{"formula": "Pb3Mg2S5", "sg": "C2/m", "xc": "N12", "average electron effective mass [m0]": 0.27}
{"formula": "C₂H₁₈HgN₂O₁₂S₂", "sg": "No. 2", "case": "at 1 gigapascals", "xc": "r²SCAN+rVV10+SOC", "average electron effective mass [m0]": 1.31}
{"formula": "ilmenite NiTiO3", "sg": "R-3", "case": "at 12 GPa", "xc": "GGA-PBEsol", "remark": "doubtful", "average electron effective mass [m0]": 1.92}
{"formula": "CO₂", "sg": "No. 136", "case": "at 1 gigapascals", "xc": "TASK", "average electron effective mass [m0]": 2.65}
{"formula": "ilmenite-type CaSnO₃", "case": "-4.5% (0001) biaxial strain, out-of-plane dimension fixed", "xc": "GGA-PBEsol", "average electron effective mass [m0]": 0.40}
{"formula": "ordered Ba₀.₅Sr₀.₅In₂O₄", "sg": "No. 6", "case": "at 4 gigapascals", "xc": "GGA-PBEsol", "average electron effective mass [m0]": 0.31}
{"formula": "Rb₂CdGeSe₄", "sg": "No. 82", "case": "using the K₂CdGeSe₄ cell parameters", "xc": "GGA-PBEsol", "average electron effective mass [m0]": 0.27}
{"formula": "ordered In₀.₁₂₅Al₀.₈₇₅As₀.₈₇₅P₀.₁₂₅", "sg": "No. 8", "xc": "r²SCAN", "remark": "doubtful", "average electron effective mass [m0]": 0.33}
{"formula": "Mg₇Se₆Te", "sg": "No. 160", "xc": "GGA-PBEsol", "average electron effective mass [m0]": 0.18}
{"formula": "Mg₆GeO₈", "sg": "No. 225", "case": "(001) biaxial strain, ε = -1.6%", "xc": "GGA-PBEsol", "average electron effective mass [m0]": 0.36}
{"formula": "SrIn₂O₄", "sg": "No. 12", "case": "using the SrBi₂O₄ cell parameters", "xc": "DFT-LDA", "average electron effective mass [m0]": 0.23}
{"formula": "Cs₂TlI₃", "sg": "No. 71", "xc": "r²SCAN", "average electron effective mass [m0]": 0.56}
{"formula": "Ca2MgO3", "sg": "P-3m1", "xc": "DFT-LDA", "average electron effective mass [m0]": 0.67}
{"formula": "C₄H₁₂CuN₂O₄", "sg": "No. 14", "xc": "rVV10", "remark": "doubtful: two programs disagree under rVV10", "average electron effective mass [m0]": 4.76}
{"formula": "SiO2", "sg": "P6322", "case": "-2.4% uniaxial strain along [0001], other dimensions held", "experiment": "SiO2 (amorphous): electron mass = 0.5 m_e (film, tunnelling effective mass, thermally grown thin oxide, Fowler-Nordheim tunnelling)", "xc": "r²SCAN", "average electron effective mass [m0]": 0.57}
{"formula": "Nb₉AsO₂₅", "sg": "No. 85", "case": "under uniaxial strain of -1.5% in the [110] direction", "xc": "r²SCAN+rVV10", "remark": "doubtful", "average electron effective mass [m0]": 0.99}